First-principles data

The reaction O-H* + TiBr4 → O-TiBr3* + HBr on amorphous SiO2 with a methylated surface, used as a model of SiOCH, having 2.8 Si-CH3 and 1.4 OH per square nanometer (in-plane cell area 1.45 nm²) was studied in r2SCAN+rVV10 (remark: one patch of a glass that a learned potential made; the slab may have a lower form), where its d(Ti–O) of the new bond in the product equals 1.77 angstrom.